## ThFe2SiC (Cmcm), no spin
r2SCAN+rVV10 results
volumetric mass density: 9.20 g/cm3
cohesive energy (E_coh): 6.08 eV/atom
N(EF): 0.565 per eV per atom

## Lu7 O32 Ru1 Y8 (Cm)
PBE0 results
volumetric mass density: 7.07 g/cm3
formation energy with respect to competing phases: 115 meV atom⁻¹

## N6 W1 Zr3 (Ia-3)
r2SCAN+rVV10 results
volumetric mass density: 7.25 g/cm3
formation energy with respect to competing phases: 28 meV atom⁻¹
cohesive energy (E_coh): 6.96 eV/atom

## Ba1 Gd2 O10 Si3 (P21/m)
r2SCAN results
volumetric mass density: 5.20 g/cm3
formation energy with respect to competing phases: 4 meV atom⁻¹
cohesive energy (E_coh): 6.67 eV/atom

## AgIrTe4 (P2/m)
r2SCAN results
volumetric mass density: 8.20 g/cm3
formation energy with respect to competing phases: 35 meV atom⁻¹
cohesive energy (E_coh): 3.37 eV/atom
N(EF): 0.25 per eV per atom

## orthorhombic GeSe
rev-vdW-DF2 results
volumetric mass density: 5.36 g/cm3
formation energy with respect to competing phases: 7 meV atom⁻¹
experimental value: density 5.6 g/cm³

## WNi12Ga3 (P4/mmm)
r2SCAN results
volumetric mass density: 10.17 g/cm3
formation energy with respect to competing phases: 0 meV atom⁻¹
cohesive energy (E_coh): 4.76 eV/atom
N(EF): 0.35 per eV per atom

## O7 Pt2 Tl2 (Fd-3m)
r2SCAN+rVV10 results
volumetric mass density: 11.55 g/cm3
formation energy with respect to competing phases: -162 meV atom⁻¹
cohesive energy (E_coh): 4.27 eV/atom

## Cu2 Ge1 Se3 (Cc)
r2SCAN results
volumetric mass density: 5.61 g/cm3
formation energy with respect to competing phases: 12 meV atom⁻¹
cohesive energy (E_coh): 3.50 eV/atom
experimental value: Cu2 Ge1 Se3 (tetragonal): density 5.57 g/cm³ (300 K)

## Bi1 S2 (C2/m)
rev-vdW-DF2 results
volumetric mass density: 6.30 g/cm3
formation energy with respect to competing phases: 5 meV atom⁻¹

## BaPd2Zn2 (I4/mmm)
r2SCAN results
volumetric mass density: 7.53 g/cm3
formation energy with respect to competing phases: 57 meV atom⁻¹
cohesive energy (E_coh): 3.15 eV/atom
N(EF): 0.34 per eV per atom

## As1 Ru1 Zr1 (P-62m)
r2SCAN results
volumetric mass density: 9.02 g/cm3
formation energy with respect to competing phases: 7 meV atom⁻¹
cohesive energy (E_coh): 5.89 eV/atom
N(EF): 0.79 per eV per atom

## Ru63 Sn1 (Fmm2)
r2SCAN results
volumetric mass density: 12.39 g/cm3
formation energy with respect to competing phases: 16 meV atom⁻¹
cohesive energy (E_coh): 6.24 eV/atom
N(EF): 0.75 per eV per atom

## ordered CdTe0.5Se0.5 (P-4m2)
r2SCAN results
volumetric mass density: 5.62 g/cm3
formation energy with respect to competing phases: 15 meV atom⁻¹
cohesive energy (E_coh): 2.39 eV/atom

## B1 Ga7 Gd24 O48 (Cm)
r2SCAN results
volumetric mass density: 7.62 g/cm3
formation energy with respect to competing phases: 14 meV atom⁻¹
cohesive energy (E_coh): 6.59 eV/atom

## Pb27TiSn8Te36 (Pmm2)
r2SCAN+rVV10 results
volumetric mass density: 7.70 g/cm3
formation energy with respect to competing phases: 20 meV atom⁻¹
cohesive energy (E_coh): 3.31 eV/atom